{"compound": "methylated amorphous SiO2 (a model of SiOCH), with 2.8 Si-CH3 and 1.4 OH per nm²", "system": "inhibitor layer of acetylacetone (enol) (bound by Hacac + OH* → C5H7O2* + H2O), 1.45 nm² cell", "method": "optB88-vdW//r²SCAN+rVV10", "remark": "r2SCAN+rVV10 missed its lab check on layers' densities and losses; another form might fill its gaps; one patch of a glass that a learned potential made; the slab may have a lower form; this layer may not form", "reaction energy per added molecule (from 0 to 0.7 per nm²) [eV]": -0.14, "reaction energy per added molecule (from 0.7 to 1.4 per nm²) [eV]": 1.12}
{"compound": "gas-phase reaction Ga(tfac) → Ga + tfac", "system": "tfac: trifluoroacetylacetonato", "method": "a collision-limit estimate on ωB97M(2)//PBE0-D3(BJ)", "remark": "not checked against measurements", "log10 of an upper bound on the high-pressure rate constant in s⁻¹ (200 °C)": -30.5, "log10 of an upper bound on the high-pressure rate constant in s⁻¹ (300 °C)": -22.2, "log10 of an upper bound on the high-pressure rate constant in s⁻¹ (400 °C)": -16.4}
{"compound": "heavily germanium-doped ZnO (P63mc, 6.25% of the zinc replaced, 2.6×10²¹ dopant atoms/cm³)", "system": "without spin-orbit coupling, periodic arrangement of neutral dopant atoms, undoped bulk r2SCAN cell dimensions", "method": "TASK on r²SCAN geometries", "remark": "not checked against measurements; the conduction band edge is ill-defined", "shift on doping of the lowest level into which the conduction band edge splits [eV]": -1.492, "spectral weight of the lowest level into which the conduction band edge splits [%]": 41, "shift on doping of the second-lowest level into which the conduction band edge splits [eV]": 0.900, "spectral weight of the second-lowest level into which the conduction band edge splits [%]": 52}
{"compound": "clean h-La2O3(0001) surface", "system": "Cl atom (in Cl3Hf; bonded to Hf) of the adsorbed product of the step HfCl4 → HfCl3* + Cl*, areal coverage of 0.83 per square nanometer", "method": "r²SCAN ΔSCF on r²SCAN+rVV10 geometries", "remark": "not checked against measurements; the product may have lower forms", "initial-state part of the Cl 2p3/2 shift (relative to Cl bonded to Hf in gaseous HfCl4) [eV]": -2.50}
{"compound": "single Ta atom adsorbed at an A-type, square-microfaceted step of Ru(0001)", "method": "transition-state theory on PBEsol", "remark": "the same calculation in r2SCAN+rVV10 missed its lab check on barriers", "rate per path of descending the step by a hop (25 °C) [s⁻¹]": 1e-08, "rate per path of descending the step by a hop (100 °C) [s⁻¹]": 0.00012, "rate per path of descending the step by a hop (250 °C) [s⁻¹]": 5.6, "rate per path of descending the step by a hop (400 °C) [s⁻¹]": 2100}
{"compound": "structurally rearranged NH2- and NH-functionalized amorphous Si3N4 with chlorine in place of 3.4 NH2 groups per square nanometer", "system": "1.16 nm² slab cell", "method": "r²SCAN+rVV10", "remark": "a rebuilt layer, which a real surface needn't reach; one patch of a glass that a learned potential made", "mean Bader charge before the modification (surface Si bonded to 1 Cl of the added atoms) [e]": 3.20, "mean Bader charge after the modification (surface Si bonded to 1 Cl of the added atoms) [e]": 3.17, "mean length of the intact back bonds to N before the modification (surface Si bonded to 1 Cl of the added atoms) [Å]": 1.742, "mean length of the intact back bonds to N after the modification (surface Si bonded to 1 Cl of the added atoms) [Å]": 1.728}
{"compound": "amorphous Ga2O3", "system": "O atom (bonded to 3 Ga; 2.67 Å from the defect) at an O vacancy holding one H (charge +1; as H on metal; the missing O was bonded to 4 Ga; nearest metals Ga at 1.8 Å, Ga at 2.1 Å, Ga at 2.2 Å, Ga at 2.3 Å and Ga at 3.4 Å)", "method": "DFT (r2SCAN)", "remark": "not checked against measurements; a learned potential made the glass; without the cell's charged background, about 0.2 eV higher per unit of positive charge; with the core hole its sign may differ", "initial-state O 1s binding-energy shift (relative to its element's mean in the defect-free film) [eV]": 0.13, "initial-state O 1s binding-energy shift (relative to the same atom without the defect) [eV]": 0.20}
{"compound": "surface-bound SiF2I2 on silicon-terminated C54-TiSi2(111)", "method": "rev-vdW-DF2", "F-Si bond length within the adsorbate [Å]": 1.59, "longest Si-I bond length within the adsorbate [Å]": 2.43}
{"compound": "AlLi", "space_group": "No. 227", "system": "migration of a lattice Al atom into a neighboring V_Al site, jump vector (-0.25, 0.25, 0.25) in fractional coordinates, jump length 2.75 Å", "method": "LAK + a wind-force scattering model", "remark": "the same calculation in r2SCAN missed its lab check; may be far off, as the crystal has few carriers", "electron-wind coefficient K, the wind's effective charge times the resistivity (negative if pushed along the electron flow) (current along the jump) [μΩ cm]": -350}
{"compound": "clean Mo(110) surface", "system": "C atom (bonded to 2 H, C and Ga) of intact adsorbed GaEt3, areal coverage of 0.89 per square nanometer", "method": "RPBE ΔSCF on r²SCAN+rVV10 geometries", "remark": "its lab check passed, but had no case like this; at best metastable, as a reacted form is lower", "core-level C 1s binding energy (from the Fermi level, calibrated to one measured line) [eV]": 283.77}
{"compound": "(Ca, Ta) co-doped layered hexagonal AlN with 25% Ca and 12.5% Ta on the cation sites, layers held flat", "system": "stress-free, Al30Ca12Ta6N48 SQS supercell, one configuration", "method": "DFT (LDA)", "remark": "not checked against measurements", "lattice constant a [Å]": 3.512, "lattice constant c [Å]": 4.291}
{"compound": "gas-phase reaction Zn(C2H5)Cl → ZnHCl + C2H4", "method": "PBE0-D3(BJ)", "remark": "the same calculation in ωB97M-V missed its lab check on main-group barriers", "activation enthalpy at 298 K (one step) [kJ/mol]": 214.8, "activation entropy at 298 K and 1 bar (one step) [J/(mol K)]": -10}
{"compound": "clean Cu(111) surface", "system": "methoxytrimethylsilane adsorbed, in-plane cell area 0.88 nm²", "method": "transition-state theory on rev-vdW-DF2//r²SCAN+rVV10", "remark": "this method missed its lab check on desorption", "log10 of the rate constant of molecular desorption in s⁻¹ (150 °C)": 12.6}
{"compound": "o-HfO2", "space_group": "No. 29", "system": "silicon-on-oxygen substitution (Si_O), lattice site of multiplicity 4 and Wyckoff letter a, bonded to 3 Hf and 1 O, bond lengths averaging 2.21 Å", "method": "G₀W₀@r²SCAN + r²SCAN relaxation energies", "remark": "a charge may not be stable; the host's gap may be too narrow; not converged with the cell's size; not checked against measurements", "transition level above valence band (+2/+1) [eV]": 4.19, "transition level above valence band (+1/0) [eV]": 4.07}
{"compound": "gas-phase reaction MnCl2 → MnCl + Cl", "method": "a collision-limit estimate on CCSD(T)//PBE0-D3(BJ)", "remark": "not checked against measurements", "log10 of an upper bound on the high-pressure rate constant in s⁻¹ (200 °C)": -31.1, "log10 of an upper bound on the high-pressure rate constant in s⁻¹ (300 °C)": -22.8, "log10 of an upper bound on the high-pressure rate constant in s⁻¹ (400 °C)": -16.9}
{"compound": "electron-induced fragmentation of gas-phase GaS into S⁺, a neutral gallium atom and 2 outgoing electrons", "method": "r²SCAN-D4//ωB97X-D3(BJ)", "remark": "not checked against measurements", "thermochemical threshold energy at 0 K [eV]": 14.14}
{"compound": "clean W(110) surface", "system": "surface W atom (bonded to 10 W, and to O of the adsorbate; 0.1 Å above the adsorbate-free surface's top heavy atom; one of 4 alike) beside reacted MeSO3H (split into CH3O2S (on W) and OH (on W)), areal coverage of 0.88 per square nanometer", "method": "PBEsol ΔSCF on r²SCAN+rVV10 geometries", "remark": "its lab check passed, but had no case like this; other products may be lower", "core-level W 4f7/2 binding energy (from the Fermi level, calibrated to one measured line) [eV]": 31.39, "core-level W 4f7/2 binding-energy shift (relative to the substrate's own line) [eV]": 0.00}
{"compound": "GaInO4Zn", "space_group": "No. 10", "system": "complex of a silicon-on-gallium substitution and an oxygen interstitial (Si_Ga–O_i), Ga and Zn ordered in rows, charge 0, spin 1/2, about C1 symmetry, nucleus: Zn with 5 O at 2.00 to 2.28 Å, 2.36 Å from the atom with the most spin", "method": "PBEsol on HSE06 geometries", "remark": "this charge is never the stable one", "quadrupole coupling eQVzz/h of ⁶⁷Zn [MHz]": -10.7, "net spin on the atom (in its Voronoi cell) [electrons]": 0.020}
{"compound": "initially clean TiN(100) after adsorption of 2.8 Br atoms per nm²", "system": "removal of one surface atom as TiBr(g), 0.71 nm² slab cell", "method": "rev-vdW-DF2//r²SCAN+rVV10", "remark": "not checked against measurements; an upper bound", "removal energy (at the easiest site found, with any ligands taken from the surface) [eV]": 8.09}
{"compound": "solid Ga(C3H9As)Br3 (C3H9As has SMILES C[As](C)C)", "system": "molecular solid, P21/m, 2 f.u. per primitive cell", "method": "r²SCAN+rVV10//rev-vdW-DF2", "remark": "the same calculation in rev-vdW-DF2 missed its lab check on differences between like compounds", "static sublimation energy (no vibrations) [kJ/mol]": 115.5, "sublimation enthalpy at 298 K [kJ/mol]": 111.2}
{"compound": "CH3NCH* → CH3* + HCN* on Si/Ti-terminated Ti5Si3(0001)", "method": "harmonic transition-state theory on rev-vdW-DF2", "remark": "this method missed its lab check on barriers; the program warned about an electronic state", "log10 of the forward rate constant in s⁻¹ (200 °C)": 3.2, "log10 of the forward rate constant in s⁻¹ (300 °C)": 5.1, "log10 of the forward rate constant in s⁻¹ (400 °C)": 6.5, "log10 of the backward rate constant in s⁻¹ (300 °C, per site at unit coverages)": -11.1}
{"compound": "tetragonal YC2", "space_group": "I4/mmm", "method": "RPBE", "remark": "not checked against measurements", "product ρλ of resistivity and mean free path (constant mean free path, along a) [×10⁻¹⁶ Ω m²]": 12.7, "product ρλ of resistivity and mean free path (constant mean free path, along c) [×10⁻¹⁶ Ω m²]": 8.26, "product ρλ of resistivity and mean free path (constant mean free path, averaged over directions) [×10⁻¹⁶ Ω m²]": 10.8}
{"compound": "t-phase (P42/nmc) Hf0.5Zr0.5O2 with Sn dopants on 6.25% of cation sites and non-charge-compensating vacancies on 3.12% of O sites", "system": "stress-free, Hf15Zr15Sn2O62 SQS supercell, one configuration", "method": "hybrid DFT (HSE06)", "remark": "not checked against measurements; the tetragonal cell is distorted, and is tetragonal only on average", "mean optical permittivity": 4.70}
{"compound": "(2×1)-reconstructed Ge(100) surface with each dimer capped by one OH and one H and all OH on the same side of the row", "system": "band of the skeletal bend at Mo bonded to Cl and three O (mixed with the skeletal bend at Ge bonded to three Ge and O; the lower in wavenumber of 2 such; one mode per cell) at the reacting site after the step O-H* + MoO2Cl2 → O-MoO2Cl* + HCl, 1.3 nm² per periodic cell", "method": "DFT-PBEsol", "remark": "not checked against measurements; the product may have lower forms", "infrared intensity (per cell, field normal to the surface) [km/mol]": 0.3}